When the reaction GeCl2(g) + Cl* → GeCl3* (insertion in a surface bond) at a surface Ge atom on Cl-passivated Ge(111) (cell cross-section 1.25 nm² parallel to the surface) is calculated with transition-state theory on HSE06-D3(BJ)//r2SCAN+rVV10 with a ωB97M-V cluster correction (remark: not checked against measurements), the log10 of the rate of crossing the barrier in s⁻¹ (from the gas at 1 Torr, per free site, 300 °C) is -7.4, the log10 of the rate of crossing the barrier in s⁻¹ (from the gas at 1 Torr, per free site, 400 °C) is -6.1, the log10 of the rate of crossing the barrier in s⁻¹ (from the gas at 1 Torr, per free site, 500 °C) is -5.2, the log10 of the rate constant of crossing the barrier in s⁻¹ (from the adsorbed state, 300 °C) is 0.6, the log10 of the rate constant of crossing the barrier in s⁻¹ (from the adsorbed state, 400 °C) is 2.2 and the log10 of the rate constant of crossing the barrier in s⁻¹ (from the adsorbed state, 500 °C) is 3.4.

When the reaction O-H* + SiH3Me → O-SiH2Me* + H2 (first ligand exchange) on monoclinic HfO$_2$($\bar{1}$11) bearing 2.3 terminal OH and 2.3 bridging OH per nm² (hydroxylated) (calculated in a cell of 1.31 square nanometers) is calculated with transition-state theory on r2SCAN+rVV10 (remark: this method missed its lab check on barriers), the log10 of the rate of crossing the barrier in s⁻¹ (from the gas at 1 Torr, per free site, 100 °C) is -0.8, the log10 of the rate of crossing the barrier in s⁻¹ (from the gas at 1 Torr, per free site, 200 °C) is -0.3, the log10 of the rate of crossing the barrier in s⁻¹ (from the gas at 1 Torr, per free site, 300 °C) is 0.1, the log10 of the rate of crossing the barrier in s⁻¹ (from the gas at 1 Torr, per free site, 400 °C) is 0.4, the log10 of the rate constant of crossing the barrier in s⁻¹ (from the adsorbed state, 100 °C) is 2.5 and the log10 of the rate constant of crossing the barrier in s⁻¹ (from the adsorbed state, 200 °C) is 4.7.

We ran transition-state theory on rev-vdW-DF2//r2SCAN+rVV10 on the reaction O-SiI3* + NH3 → O-SiI2(NH2)* + HI (co-reactant's ligand exchange; following O-H* + SiI4 → O-SiI3* + HI; the grafted Si is bonded to one O of the surface) on low-cristobalite SiO$_2$(101) carrying 4.9 single (Q³) SiOH groups per 100 Å² (calculated in a cell of 1.63 square nanometers) (remark: r2SCAN+rVV10 missed its lab check on barriers) and found that its log10 of the rate of crossing the barrier in s⁻¹ (from the gas at 1 Torr, per free site, 100 °C) is 2.3, its log10 of the rate of crossing the barrier in s⁻¹ (from the gas at 1 Torr, per free site, 200 °C) is 2.4, its log10 of the rate of crossing the barrier in s⁻¹ (from the gas at 1 Torr, per free site, 300 °C) is 2.5, its log10 of the rate of crossing the barrier in s⁻¹ (from the gas at 1 Torr, per free site, 400 °C) is 2.6, its log10 of the rate constant of crossing the barrier in s⁻¹ (from the adsorbed state, 100 °C) is 5.6 and its log10 of the rate constant of crossing the barrier in s⁻¹ (from the adsorbed state, 200 °C) is 7.5.

We ran transition-state theory on HSE06-D3(BJ)//r2SCAN+rVV10 with a ωB97M-V cluster correction on the etch step (*N)SiF3 + HCl(g) → *NH + SiClF3(g) (HCl breaking the last Si-N back bond; once the site has reacted with 2 HF) on F/NH-terminated β-Si$_3$N$_4$(0001) (6.0 F/nm², 6.0 NH/nm²) (computational cell spanning 1.50 nm² in the surface plane) (remark: r2SCAN+rVV10 missed its lab check on barriers) and found that its log10 of the rate of crossing the barrier in s⁻¹ (from the gas at 1 Torr, per free site, 25 °C) is -18.9, its log10 of the rate of crossing the barrier in s⁻¹ (from the gas at 1 Torr, per free site, 250 °C) is -9.8, its log10 of the rate of crossing the barrier in s⁻¹ (from the gas at 1 Torr, per free site, 600 °C) is -4.9, its log10 of the rate constant of crossing the barrier in s⁻¹ (from the adsorbed state, 25 °C) is -14.3, its log10 of the rate constant of crossing the barrier in s⁻¹ (from the adsorbed state, 250 °C) is -3.5 and its log10 of the rate constant of crossing the barrier in s⁻¹ (from the adsorbed state, 600 °C) is 2.2.

When the reaction H2O(g) → OH* + H* (dissociative adsorption; OH goes to the In atom and H to the P atom) at two bonded surface atoms (bare In and bare P) on clean (110) surface of InP (calculated in a cell of 1.47 square nanometers) is calculated with transition-state theory on rev-vdW-DF2//r2SCAN+rVV10 (remark: r2SCAN+rVV10 missed its lab check on barriers), the log10 of the rate of crossing the barrier in s⁻¹ (from the gas at 1 Torr, per free site, 400 °C) is -0.6, the log10 of the rate of crossing the barrier in s⁻¹ (from the gas at 1 Torr, per free site, 550 °C) is 0.0, the log10 of the rate of crossing the barrier in s⁻¹ (from the gas at 1 Torr, per free site, 700 °C) is 0.5, the log10 of the rate constant of crossing the barrier in s⁻¹ (from the adsorbed state, 400 °C) is 3.9, the log10 of the rate constant of crossing the barrier in s⁻¹ (from the adsorbed state, 550 °C) is 5.5 and the log10 of the rate constant of crossing the barrier in s⁻¹ (from the adsorbed state, 700 °C) is 6.6.

When the etch step (*Si)CH3 + H(g) → *Si• + CH4(g) (H• breaking the last C-Si back bond, from the C side; once the site has reacted with 2 H2) on 4H-SiC(000-1), with one H on each top C atom (0.98 nm² cell) is calculated with transition-state theory on HSE06-D3(BJ)//r2SCAN+rVV10 (remark: this method missed its lab check on barriers; a lower path may exist; on the hexagonally stacked one of this polytype's two terraces; semilocal DFT tends to lower or remove radicals' barriers), the log10 of the rate of crossing the barrier in s⁻¹ (from the gas at 1 Torr, per free site, 25 °C) is -0.3, the log10 of the rate of crossing the barrier in s⁻¹ (from the gas at 1 Torr, per free site, 250 °C) is 2.1 and the log10 of the rate of crossing the barrier in s⁻¹ (from the gas at 1 Torr, per free site, 600 °C) is 3.5.

When the etch step (*Ge)(*Si)GeCl2 + HCl(g) → (*Ge)GeCl3 + *SiH (HCl breaking the Ge-Si back bond; once the site has reacted with 1 HCl) on Cl-terminated Si$_{0.5}$Ge$_{0.5}$(100)-(2×1) with one Cl per dimer atom (at the Ge coordinated before reaction to two Cl (2.17, 2.18 Å), one Si (2.41 Å) and one Ge (2.45 Å), the 2.41 Å bond breaking, 1.22 nm² cell) is calculated with transition-state theory on RPBE//r2SCAN+rVV10 (remark: r2SCAN+rVV10 missed its lab check on barriers; a lower path may exist; includes the strain of a crowded layer; one random arrangement of the alloy), the log10 of the rate of crossing the barrier in s⁻¹ (from the gas at 1 Torr, per free site, 25 °C) is -33.2, the log10 of the rate of crossing the barrier in s⁻¹ (from the gas at 1 Torr, per free site, 250 °C) is -17.9 and the log10 of the rate of crossing the barrier in s⁻¹ (from the gas at 1 Torr, per free site, 600 °C) is -9.6.

We ran transition-state theory on RPBE//r2SCAN+rVV10 on the reaction TiCl4 → TiCl3* + Cl* (dissociative adsorption) on bare Au(111) (1.16 nm² cell) (remark: r2SCAN+rVV10 missed its lab check on barriers) and found that its log10 of the rate of crossing the barrier in s⁻¹ (from the gas at 1 Torr, per free site, 100 °C) is -22.4, its log10 of the rate of crossing the barrier in s⁻¹ (from the gas at 1 Torr, per free site, 200 °C) is -17.4, its log10 of the rate of crossing the barrier in s⁻¹ (from the gas at 1 Torr, per free site, 300 °C) is -14.0 and its log10 of the rate of crossing the barrier in s⁻¹ (from the gas at 1 Torr, per free site, 400 °C) is -11.7.

When the reaction O-AlMe2* + H2O → O-AlMe(OH)* + CH4 (co-reactant's ligand exchange; following O-H* + AlMe3 → O-AlMe2* + CH4; the grafted Al is bonded to one O and one OH of the surface) on hydroxylated h-La$_2$O$_3$(0001) with 10.0 OH/nm² (cell cross-section 1.20 nm² parallel to the surface) is calculated with transition-state theory on r2SCAN+rVV10 (remark: this method missed its lab check on barriers; a higher saddle may lie on the way; the barrier may be largely the molecule's release from another site), the log10 of the rate of crossing the barrier in s⁻¹ (from the gas at 1 Torr, per free site, 200 °C) is 1.2, the log10 of the rate of crossing the barrier in s⁻¹ (from the gas at 1 Torr, per free site, 300 °C) is 1.3, the log10 of the rate of crossing the barrier in s⁻¹ (from the gas at 1 Torr, per free site, 400 °C) is 1.4, the log10 of the rate constant of crossing the barrier in s⁻¹ (from the adsorbed state, 100 °C) is -1.3, the log10 of the rate constant of crossing the barrier in s⁻¹ (from the adsorbed state, 200 °C) is 1.7 and the log10 of the rate constant of crossing the barrier in s⁻¹ (from the adsorbed state, 300 °C) is 3.7.

We ran transition-state theory on r2SCAN+rVV10 on the etch step (*C)2(*CH)CH + CF3(g) → (*C)2(*CH)C• + CHF3(g) (CF3• taking H) on diamond(100)-(2×1), with one H on each dimer atom (computational cell spanning 1.01 nm² in the surface plane) (remark: this method missed its lab check on barriers; semilocal DFT tends to lower or remove radicals' barriers) and found that its log10 of the rate of crossing the barrier in s⁻¹ (from the gas at 1 Torr, per free site, 25 °C) is 3.1, its log10 of the rate of crossing the barrier in s⁻¹ (from the gas at 1 Torr, per free site, 250 °C) is 2.9, its log10 of the rate of crossing the barrier in s⁻¹ (from the gas at 1 Torr, per free site, 600 °C) is 3.1, its log10 of the rate constant of crossing the barrier in s⁻¹ (from the adsorbed state, 25 °C) is 10.8 and its log10 of the rate constant of crossing the barrier in s⁻¹ (from the adsorbed state, 250 °C) is 11.5.

When the etch step (*Si)2(*SiF)SiF + CF3(g) → (*Si)(*SiF)SiF(CF3) + *Si• (CF3• breaking the Si-Si back bond) on Si(100)-(2×1):F with one F per dimer atom (computational cell spanning 1.18 nm² in the surface plane) is calculated with transition-state theory on HSE06-D3(BJ)//r2SCAN+rVV10 with a ωB97M-V cluster correction (remark: r2SCAN+rVV10 missed its lab check on barriers; a lower path may exist; for an etchant aimed at that atom, though a free one may go elsewhere; semilocal DFT tends to lower or remove radicals' barriers), the log10 of the rate of crossing the barrier in s⁻¹ (from the gas at 1 Torr, per free site, 25 °C) is -6.4, the log10 of the rate of crossing the barrier in s⁻¹ (from the gas at 1 Torr, per free site, 250 °C) is -3.0, the log10 of the rate of crossing the barrier in s⁻¹ (from the gas at 1 Torr, per free site, 600 °C) is -1.0, the log10 of the rate constant of crossing the barrier in s⁻¹ (from the adsorbed state, 25 °C) is 1.7 and the log10 of the rate constant of crossing the barrier in s⁻¹ (from the adsorbed state, 250 °C) is 6.0.

We ran transition-state theory on HSE06-D3(BJ)//r2SCAN+rVV10 on the ligand transfer Cl* + Hacac → acac* + HCl, which hands acac to a top La atom (originally bonded to 8 Cl) on LaCl3(10-10) (1.96 nm² cell) (remark: r2SCAN+rVV10 missed its lab check on barriers; a lower path may exist; the products lie above the transition state) and found that its log10 of the rate of crossing the barrier in s⁻¹ (from the gas at 1 Torr, per free site, 350 °C) is 4.3, its log10 of the rate constant of crossing the barrier in s⁻¹ (from the adsorbed state, 150 °C) is 4.3, its log10 of the rate constant of crossing the barrier in s⁻¹ (from the adsorbed state, 250 °C) is 6.1 and its log10 of the rate constant of crossing the barrier in s⁻¹ (from the adsorbed state, 350 °C) is 7.2.

We ran transition-state theory on HSE06-D3(BJ)//r2SCAN+rVV10 on the ligand transfer F* + SiHCl3 → Cl* + SiHFCl2, which hands Cl to a top Li atom (originally bonded to 5 F) on LiF(100) (1.18 nm² cell) (remark: r2SCAN+rVV10 missed its lab check on barriers; the saddle may be that of another motion) and found that its log10 of the rate of crossing the barrier in s⁻¹ (from the gas at 1 Torr, per free site, 150 °C) is -2.0, its log10 of the rate of crossing the barrier in s⁻¹ (from the gas at 1 Torr, per free site, 250 °C) is -1.4, its log10 of the rate of crossing the barrier in s⁻¹ (from the gas at 1 Torr, per free site, 350 °C) is -1.0, its log10 of the rate constant of crossing the barrier in s⁻¹ (from the adsorbed state, 150 °C) is 2.8, its log10 of the rate constant of crossing the barrier in s⁻¹ (from the adsorbed state, 250 °C) is 4.5 and its log10 of the rate constant of crossing the barrier in s⁻¹ (from the adsorbed state, 350 °C) is 5.7.

We ran transition-state theory on RPBE//r2SCAN+rVV10 on the reaction Sb(CH3)3(g) → Sb(CH3)2* + CH3* (dissociative adsorption) at the two atoms of one dimer (bare As and bare As) on clean GaAs(001)-c(4×4)β (the dimer is the middle one of its block, 1.28 nm² cell) (remark: r2SCAN+rVV10 missed its lab check on barriers; one fragment hasn't reached its own site) and found that its log10 of the rate of crossing the barrier in s⁻¹ (from the gas at 1 Torr, per free site, 400 °C) is -17.2, its log10 of the rate of crossing the barrier in s⁻¹ (from the gas at 1 Torr, per free site, 550 °C) is -13.5 and its log10 of the rate of crossing the barrier in s⁻¹ (from the gas at 1 Torr, per free site, 700 °C) is -11.0.

When the ligand transfer F* + GaCl3 → Cl* + GaFCl2, which hands Cl to a top Zr atom (originally bonded to 6 F) on beta-ZrF$_4$ ($\bar{1}$11) (simulation cell with a 1.80 nm² cross-section parallel to the surface) is calculated with transition-state theory on r2SCAN+rVV10 (remark: this method missed its lab check on barriers; a higher saddle may lie on the way; a lower path may exist; the barrier may be largely the molecule's release from another site; the products lie above the transition state), the log10 of the rate of crossing the barrier in s⁻¹ (from the gas at 1 Torr, per free site, 250 °C) is 4.4, the log10 of the rate of crossing the barrier in s⁻¹ (from the gas at 1 Torr, per free site, 350 °C) is 3.7, the log10 of the rate constant of crossing the barrier in s⁻¹ (from the adsorbed state, 150 °C) is 4.7, the log10 of the rate constant of crossing the barrier in s⁻¹ (from the adsorbed state, 250 °C) is 6.1 and the log10 of the rate constant of crossing the barrier in s⁻¹ (from the adsorbed state, 350 °C) is 7.1.

We ran transition-state theory on rev-vdW-DF2//r2SCAN+rVV10 on the ligand transfer F* + HI → I* + HF, which hands I to a top La atom (originally bonded to 9 F) on LaF3(0001) (1.33 nm² cell) (remark: r2SCAN+rVV10 missed its lab check on barriers; a higher saddle may lie on the way; a lower path may exist; other bonds change too; the products lie above the transition state; the saddle may be that of another motion) and found that its log10 of the rate of crossing the barrier in s⁻¹ (from the gas at 1 Torr, per free site, 150 °C) is 3.4, its log10 of the rate of crossing the barrier in s⁻¹ (from the gas at 1 Torr, per free site, 250 °C) is 3.2, its log10 of the rate of crossing the barrier in s⁻¹ (from the gas at 1 Torr, per free site, 350 °C) is 3.0, its log10 of the rate constant of crossing the barrier in s⁻¹ (from the adsorbed state, 150 °C) is 11.0, its log10 of the rate constant of crossing the barrier in s⁻¹ (from the adsorbed state, 250 °C) is 11.3 and its log10 of the rate constant of crossing the barrier in s⁻¹ (from the adsorbed state, 350 °C) is 11.4.

We ran transition-state theory on RPBE//r2SCAN+rVV10 on the reaction Ga(CH3)3(g) + H* → Ga(CH3)2* + CH4(g) (exchange with a surface group; the molecule's C atom bonds to the surface group's H atom, and the rest of the molecule stays on the surface) at a surface N atom on H-covered InN(000-1) (H on three top atoms in four, 1.30 nm² cell) (remark: not checked against measurements) and found that its log10 of the rate of crossing the barrier in s⁻¹ (from the gas at 1 Torr, per free site, 400 °C) is -7.2, its log10 of the rate of crossing the barrier in s⁻¹ (from the gas at 1 Torr, per free site, 550 °C) is -5.8, its log10 of the rate of crossing the barrier in s⁻¹ (from the gas at 1 Torr, per free site, 700 °C) is -4.9, its log10 of the rate constant of crossing the barrier in s⁻¹ (from the adsorbed state, 400 °C) is 3.7, its log10 of the rate constant of crossing the barrier in s⁻¹ (from the adsorbed state, 550 °C) is 5.5 and its log10 of the rate constant of crossing the barrier in s⁻¹ (from the adsorbed state, 700 °C) is 6.8.

When the reaction NH2N(CH3)2(g) → NH2* + N(CH3)2* (dissociative adsorption; NH2 goes to the N atom and N(CH3)2 to the Ga atom) at two top atoms that face each other across a trough (bare Ga and bare N) on bare GaN(10$\bar{1}$0) surface (cell cross-section 1.32 nm² parallel to the surface) is calculated with transition-state theory on rev-vdW-DF2//r2SCAN+rVV10 (remark: r2SCAN+rVV10 missed its lab check on barriers), the log10 of the rate of crossing the barrier in s⁻¹ (from the gas at 1 Torr, per free site, 700 °C) is -0.2, the log10 of the rate of crossing the barrier in s⁻¹ (from the gas at 1 Torr, per free site, 900 °C) is 0.2, the log10 of the rate of crossing the barrier in s⁻¹ (from the gas at 1 Torr, per free site, 1100 °C) is 0.5, the log10 of the rate constant of crossing the barrier in s⁻¹ (from the adsorbed state, 700 °C) is 2.9, the log10 of the rate constant of crossing the barrier in s⁻¹ (from the adsorbed state, 900 °C) is 5.0 and the log10 of the rate constant of crossing the barrier in s⁻¹ (from the adsorbed state, 1100 °C) is 6.4.

We ran transition-state theory on RPBE//r2SCAN+rVV10 on the etch step CHF3(g) → CHF2 (on 1 Ni) + F (on 3 Ni) (CHF3 breaking its C-F bond) on bare Ni(111) (0.83 nm² cell) (remark: not checked against measurements) and found that its log10 of the rate of crossing the barrier in s⁻¹ (from the gas at 1 Torr, per free site, 25 °C) is -29.7, its log10 of the rate of crossing the barrier in s⁻¹ (from the gas at 1 Torr, per free site, 250 °C) is -15.4 and its log10 of the rate of crossing the barrier in s⁻¹ (from the gas at 1 Torr, per free site, 600 °C) is -7.6.

We ran transition-state theory on rev-vdW-DF2//r2SCAN+rVV10 on the ligand transfer F* + CH3COOH → CH3COO* + HF, which hands CH3COO to a top Zn atom (originally bonded to 4 F and 1 O) on fluorinated wurtzite ZnO(10-10), with 11.9 F per nm² (1.34 nm² cell) (remark: r2SCAN+rVV10 missed its lab check on barriers; a lower path may exist; the products lie above the transition state; the surface is metastable, as it has a lower form) and found that its log10 of the rate of crossing the barrier in s⁻¹ (from the gas at 1 Torr, per free site, 250 °C) is 4.3, its log10 of the rate of crossing the barrier in s⁻¹ (from the gas at 1 Torr, per free site, 350 °C) is 3.6, its log10 of the rate constant of crossing the barrier in s⁻¹ (from the adsorbed state, 150 °C) is 6.8, its log10 of the rate constant of crossing the barrier in s⁻¹ (from the adsorbed state, 250 °C) is 7.9 and its log10 of the rate constant of crossing the barrier in s⁻¹ (from the adsorbed state, 350 °C) is 8.7.

We ran transition-state theory on ωB97M-V//r2SCAN+rVV10 on the reaction AsH3(g) → AsH2* + H* (dissociative adsorption; AsH2 goes to the Ga atom and H to the N atom) at two bonded surface atoms (bare Ga and bare N) on bare GaAs(110) surface (cell cross-section 1.35 nm² parallel to the surface) (remark: r2SCAN+rVV10 missed its lab check on barriers) and found that its log10 of the rate of crossing the barrier in s⁻¹ (from the gas at 1 Torr, per free site, 400 °C) is -0.3, its log10 of the rate of crossing the barrier in s⁻¹ (from the gas at 1 Torr, per free site, 550 °C) is 0.3, its log10 of the rate of crossing the barrier in s⁻¹ (from the gas at 1 Torr, per free site, 700 °C) is 0.8, its log10 of the rate constant of crossing the barrier in s⁻¹ (from the adsorbed state, 400 °C) is 5.2, its log10 of the rate constant of crossing the barrier in s⁻¹ (from the adsorbed state, 550 °C) is 6.6 and its log10 of the rate constant of crossing the barrier in s⁻¹ (from the adsorbed state, 700 °C) is 7.6.

We ran transition-state theory on r2SCAN+rVV10 on the reaction SbH3(g) → SbH2* + H* (dissociative adsorption; SbH2 goes to the Sn atom and H to the Ge atom) at the two atoms of one dimer (bare Ge and bare Sn) on H-terminated Ge(001)-(2×1) except at the reaction site (cell cross-section 2.56 nm² parallel to the surface) (remark: this method missed its lab check on barriers; one fragment hasn't reached its own site) and found that its log10 of the rate of crossing the barrier in s⁻¹ (from the gas at 1 Torr, per free site, 300 °C) is 4.5, its log10 of the rate of crossing the barrier in s⁻¹ (from the gas at 1 Torr, per free site, 400 °C) is 4.2, its log10 of the rate of crossing the barrier in s⁻¹ (from the gas at 1 Torr, per free site, 500 °C) is 4.0, its log10 of the rate constant of crossing the barrier in s⁻¹ (from the adsorbed state, 300 °C) is 8.5, its log10 of the rate constant of crossing the barrier in s⁻¹ (from the adsorbed state, 400 °C) is 9.0 and its log10 of the rate constant of crossing the barrier in s⁻¹ (from the adsorbed state, 500 °C) is 9.4.

When the reaction SiH4(g) → SiH3* + H* (dissociative adsorption; SiH3 goes to the As atom and H to the In atom) at two bonded surface atoms (bare In and bare As) on bare InAs(110) surface (cell cross-section 1.57 nm² parallel to the surface) is calculated with transition-state theory on rev-vdW-DF2//r2SCAN+rVV10 (remark: r2SCAN+rVV10 missed its lab check on barriers), the log10 of the rate of crossing the barrier in s⁻¹ (from the gas at 1 Torr, per free site, 400 °C) is -5.3, the log10 of the rate of crossing the barrier in s⁻¹ (from the gas at 1 Torr, per free site, 550 °C) is -3.8, the log10 of the rate of crossing the barrier in s⁻¹ (from the gas at 1 Torr, per free site, 700 °C) is -2.7, the log10 of the rate constant of crossing the barrier in s⁻¹ (from the adsorbed state, 400 °C) is 2.3 and the log10 of the rate constant of crossing the barrier in s⁻¹ (from the adsorbed state, 550 °C) is 4.0.

We ran transition-state theory on HSE06-D3(BJ)//r2SCAN+rVV10 on the reaction O-InMe(dmp)* + H2O → O-In(OH)(dmp)* + CH4 (co-reactant's ligand exchange; following O-H* + InMe2(dmp) → O-InMe(dmp)* + CH4; the grafted In is bonded to two OH of the surface; dmp = 3-dimethylaminopropyl) on hydroxylated β-Ga$_2$O$_3$(010) with 5.8 terminal and 5.8 bridging OH/nm² (cell cross-section 1.37 nm² parallel to the surface) (remark: r2SCAN+rVV10 missed its lab check on barriers; a higher saddle may lie on the way; the barrier may be largely the molecule's release from another site) and found that its log10 of the rate of crossing the barrier in s⁻¹ (from the gas at 1 Torr, per free site, 100 °C) is -8.1, its log10 of the rate of crossing the barrier in s⁻¹ (from the gas at 1 Torr, per free site, 200 °C) is -6.2, its log10 of the rate of crossing the barrier in s⁻¹ (from the gas at 1 Torr, per free site, 300 °C) is -4.9, its log10 of the rate of crossing the barrier in s⁻¹ (from the gas at 1 Torr, per free site, 400 °C) is -4.0, its log10 of the rate constant of crossing the barrier in s⁻¹ (from the adsorbed state, 100 °C) is -6.1 and its log10 of the rate constant of crossing the barrier in s⁻¹ (from the adsorbed state, 200 °C) is -2.3.

When the reaction Sb(CH3)3(g) → Sb(CH3)2* + CH3* (dissociative adsorption; Sb(CH3)2 goes to the Sb atom and CH3 to the Ga atom) at two bonded surface atoms (bare Ga and bare Sb) on bare GaSb(110) surface (cell cross-section 1.58 nm² parallel to the surface) is calculated with transition-state theory on HSE06-D3(BJ)//r2SCAN+rVV10 (remark: r2SCAN+rVV10 missed its lab check on barriers; a higher saddle may lie on the way), the log10 of the rate of crossing the barrier in s⁻¹ (from the gas at 1 Torr, per free site, 400 °C) is -4.3, the log10 of the rate of crossing the barrier in s⁻¹ (from the gas at 1 Torr, per free site, 550 °C) is -3.3, the log10 of the rate of crossing the barrier in s⁻¹ (from the gas at 1 Torr, per free site, 700 °C) is -2.5, the log10 of the rate constant of crossing the barrier in s⁻¹ (from the adsorbed state, 400 °C) is -1.7, the log10 of the rate constant of crossing the barrier in s⁻¹ (from the adsorbed state, 550 °C) is 1.1 and the log10 of the rate constant of crossing the barrier in s⁻¹ (from the adsorbed state, 700 °C) is 3.0.

We ran transition-state theory on r2SCAN+rVV10 on the reaction Sb(CH3)3(g) → Sb(CH3)2* + CH3* (dissociative adsorption; Sb(CH3)2 goes to the P atom and CH3 to the Ga atom) at two bonded surface atoms (bare Ga and bare P) on clean (110) surface of GaP (calculated in a cell of 1.25 square nanometers) (remark: this method missed its lab check on barriers; a higher saddle may lie on the way) and found that its log10 of the rate of crossing the barrier in s⁻¹ (from the gas at 1 Torr, per free site, 400 °C) is -3.6, its log10 of the rate of crossing the barrier in s⁻¹ (from the gas at 1 Torr, per free site, 550 °C) is -2.7, its log10 of the rate of crossing the barrier in s⁻¹ (from the gas at 1 Torr, per free site, 700 °C) is -2.1, its log10 of the rate constant of crossing the barrier in s⁻¹ (from the adsorbed state, 400 °C) is -0.9, its log10 of the rate constant of crossing the barrier in s⁻¹ (from the adsorbed state, 550 °C) is 1.5 and its log10 of the rate constant of crossing the barrier in s⁻¹ (from the adsorbed state, 700 °C) is 3.2.